- InAu$_5$ (space group C2/m): r2SCAN Bader partial charge averaged over Au sites -0.19 e, Bader partial charge averaged over In sites 0.96 e
- Cd$_4$CaF$_{10}$ (space group I4/mmm): r2SCAN Bader partial charge averaged over Ca sites 1.69 e, Bader partial charge averaged over Cd sites 1.53 e, Bader partial charge averaged over F sites -0.78 e
- C$_{12}$H$_{17}$N$_3$O$_7$ (space group P$\bar{1}$): r2SCAN+rVV10 Bader partial charge averaged over C sites 0.52 e, Bader partial charge averaged over H sites 0.32 e, Bader partial charge averaged over O sites -1.25 e, Bader partial charge averaged over N sites -0.98 e
- Sn$_3$TeSe$_6$ (space group P2$_1$/m): r2SCAN+rVV10 Bader partial charge averaged over Sn sites 1.07 e, Bader partial charge averaged over Te sites 0.78 e, Bader partial charge averaged over Se sites -0.66 e
- Cs$_3$Sn$_2$S$_2$O$_8$Cl$_3$ (space group C2/m): r2SCAN Bader partial charge averaged over Cs sites 0.91 e, Bader partial charge averaged over Sn sites 1.40 e, Bader partial charge averaged over S sites 4.05 e, Bader partial charge averaged over Cl sites -0.73 e, Bader partial charge averaged over O sites -1.43 e
- SnCo$_2$La$_2$Si (space group P4mm): r2SCAN Bader partial charge averaged over La sites 1.30 e, Bader partial charge averaged over Co sites -0.40 e, Bader partial charge averaged over Sn sites -0.91 e, Bader partial charge averaged over Si sites -0.90 e
- Hf4Rh12P (space group Im-3m): r2SCAN Bader partial charge averaged over Hf sites 1.81 e, Bader partial charge averaged over Rh sites -0.63 e, Bader partial charge averaged over P sites 0.35 e
- Fr$_8$Sb$_2$Te (space group Immm): r2SCAN+rVV10 Bader partial charge averaged over Fr sites 0.64 e, Bader partial charge averaged over Sb sites -1.83 e, Bader partial charge averaged over Te sites -1.46 e